DFT results

## rhombohedral Mg₄PdAu₃ [No. 166]
r2SCAN results
single-crystal elastic constant C11: 161 GPa
single-crystal elastic constant C12: 70.6 GPa
single-crystal elastic constant C13: 56.4 GPa
single-crystal elastic constant C33: 169 GPa
single-crystal elastic constant C44: 33.0 GPa
single-crystal elastic constant C14: -19.3 GPa

## ThZrGe2O8 [I-4m2]
r2SCAN results
average Bader volume per Th atom: 16.2 Å³
average Bader volume per Zr atom: 10.2 Å³
average Bader volume per Ge atom: 8.1 Å³
average Bader volume per O atom: 14.3 Å³

## cubic TaMnRuIr [No. 216]
r2SCAN results
average volume per atom: 15.0 Å^3/atom

## tetragonal YZr₂Ga₂ [No. 127]
r2SCAN results
magnetization M: 0.24 Bohr magnetons per atom

## Ba4BiSbAt2 [P2/m]
r2SCAN+rVV10 results
magnitude of C_Q(Sb): 63.3 MHz
maximum antimony nuclear quadrupole resonance (NQR) frequency: 19.0 MHz

## orthorhombic Rh₃Zn₂Ga [No. 65]
r2SCAN results
average interband ε₂ between 800 and 2500 nm: 13

## cubic Laves phase lanthanum dialuminide
r2SCAN results
real dielectric function ε_1(633 nm): -0.58
optical dielectric constant (imaginary part, 633 nm): 24

## orthorhombic Li₃AuSe₂ [No. 72]
r2SCAN results
Bader partial charge averaged over Li sites: 0.89 e
Bader partial charge averaged over Au sites: -0.19 e
Bader partial charge averaged over Se sites: -1.24 e

## tetragonal LaMgRhGe₂ [No. 119]
r2SCAN results
single-crystal elastic constant C11: 158 GPa
single-crystal elastic constant C12: 71.1 GPa
single-crystal elastic constant C13: 66.8 GPa
single-crystal elastic constant C33: 171 GPa
single-crystal elastic constant C44: 67.3 GPa
single-crystal elastic constant C66: 57.6 GPa

## hexagonal Sr₂Sn₃O₈ [No. 186]
r2SCAN results
hull distance: 126 meV atom⁻¹
E_coh: 4.99 eV per atom
ρ: 5.43 g/cm3
formation energy with SOC: -2.209 eV per atom

## tetragonal SrGe₂As₂ [No. 105]
r2SCAN+rVV10 results
Ge–As nearest-neighbor distance: 2.41 Å
Sr–As nearest-neighbor distance: 3.26 Å

## tetragonal La₂AuZn₄Ge₃ [No. 115]
r2SCAN results
DOS(E_F): 0.19 per eV per atom

## orthorhombic Ba₄AgCuO₆ [No. 63]
r2SCAN results
band-gap shift per unit pressure: -12.4 meV/GPa
computed volumetric deformation potential of the energy gap: 1.00 eV
computed V(∂E_g^dir/∂V): 0.62 eV
bulk modulus: 80.2 GPa

## monoclinic Sr₂Cu₂Al₃ [No. 12]
r2SCAN results
average volume per atom: 21.7 Å^3/atom

## orthorhombic HfV₃B₄ [No. 25]
r2SCAN results
D(E_F) with spin-orbit interaction: 0.29 per eV per atom
atomization energy per atom with SOC: 6.40 eV per atom

## orthorhombic Mg₂ZnGa₂ [No. 38]
r2SCAN results
average Bader volume per Mg atom: 6.7 Å³
average Bader volume per Zn atom: 21.6 Å³
average Bader volume per Ga atom: 27.1 Å³